[r2SCAN on HSE06 geometries] monoclinic hafnium(IV) oxide, copper–strontium complex (Cu_i–Sr_Hf), charge 0, spin 1/2, about C1 symmetry, nucleus: O with 1 Cu at 1.90 Å, 2 Hf at 2.11 to 2.12 Å and 1 Sr at 2.42 Å, 1.9 Å from the atom with the most spin: e²qQ/h for ¹⁷O = 4.76 MHz, integrated spin magnetization in the atom's Voronoi volume = 0.106 electrons